At the GGA-PBEsol level, HfTiC (No. 65) shows a near-Fermi-level density of states (DOS, window half-width ≈ 0.2 eV) of 0.585 states/eV per atom.
At the MACE-MPA-0 (machine-learned potential) level, V$_\text{Si}^{0}$ in β-silicon nitride (in the silicon-rich limit, using a cell of 28 atoms) shows a ΔE$_f$ of 11.62 eV.
At the DFT-LDA level, PdNi3Ge2Si2 (Pm) shows a near-Fermi-level density of states (DOS, window half-width ≈ 0.4 eV) of 0.316 states/eV per atom.
At the r2SCAN+rVV10 level, a 2D sheet of ordered W$_{0.5}$Mo$_{0.5}$Se$_2$ (No. 51) (1 layer thick) shows an E$_{vac}$ − E$_{CBM}$ of 3.87 eV.